compound & space group & system & theory & result & experiment \\
\hline
rhombohedral copper ditelluride (CuTe$_{2}$) & R$\bar{3}$m & - & r²SCAN+D4 & mass per unit volume 6.93 g cm⁻³; energy relative to competing phases 98 meV atom⁻¹; density of states at the Fermi level 0.11 per eV per atom & - \\
TaWTe2S2 & R-3m & - & optB86b-vdW & mass per unit volume 8.59 g cm⁻³; energy relative to competing phases 63 meV atom⁻¹; density of states at the Fermi level 0.57 per eV per atom & - \\
cubic RaB$_{6}$ & Pm$\bar{3}$m & - & r²SCAN+rVV10 & mass per unit volume 6.02 g cm⁻³; energy relative to competing phases -422 meV atom⁻¹; cohesive energy per atom 6.06 eV per atom & - \\
triclinic GdHf$_{6}$NbO$_{16}$ & P1 & - & r²SCAN & mass per unit volume 9.31 g cm⁻³; energy relative to competing phases 47 meV atom⁻¹; cohesive energy per atom 7.58 eV per atom & - \\
cubic ScMg$_{3}$ & I$\bar{4}$3m & - & r²SCAN & mass per unit volume 2.11 g cm⁻³; energy relative to competing phases 48 meV atom⁻¹; cohesive energy per atom 2.28 eV per atom; density of states at the Fermi level 0.68 per eV per atom & - \\
tetragonal cerium disilicide (CeSi$_{2}$) & I4$_{1}$/amd & no spin & r²SCAN & mass per unit volume 5.50 g cm⁻³; cohesive energy per atom 5.09 eV per atom; density of states at the Fermi level 1.465 per eV per atom & CeSi2 (I41/amd): density = 5.4 g/cm³ (X-ray) \\
LuY2AlO6 & P21/c & - & r²SCAN & mass per unit volume 6.70 g cm⁻³; energy relative to competing phases 77 meV atom⁻¹; cohesive energy per atom 7.00 eV per atom & - \\
trigonal TlSnNb$_{2}$S$_{4}$ & P$\bar{3}$m1 & - & r²SCAN+rVV10 & mass per unit volume 6.16 g cm⁻³; energy relative to competing phases 70 meV atom⁻¹; cohesive energy per atom 4.94 eV per atom; density of states at the Fermi level 0.47 per eV per atom & - \\
hexagonal Mg$_{5}$Tl$_{3}$ & P6$_{3}$/mcm & - & r²SCAN & mass per unit volume 6.37 g cm⁻³; cohesive energy per atom 1.88 eV per atom; density of states at the Fermi level 0.399 per eV per atom & - \\
ScIn7Ge7O24(CO4) & P1 & - & r²SCAN & mass per unit volume 5.51 g cm⁻³; energy relative to competing phases 47 meV atom⁻¹; cohesive energy per atom 4.92 eV per atom & - \\
monoclinic Pt$_{2}$SnTe$_{3}$ & C2/m & - & r²SCAN & mass per unit volume 9.68 g cm⁻³; energy relative to competing phases 96 meV atom⁻¹; cohesive energy per atom 3.97 eV per atom; density of states at the Fermi level 0.43 per eV per atom & - \\
tetragonal Li$_{8}$Cd$_{4}$InSn$_{2}$SbTe$_{16}$ & P$\bar{4}$m2 & - & r²SCAN+rVV10 & mass per unit volume 4.85 g cm⁻³; energy relative to competing phases 41 meV atom⁻¹; cohesive energy per atom 2.83 eV per atom & - \\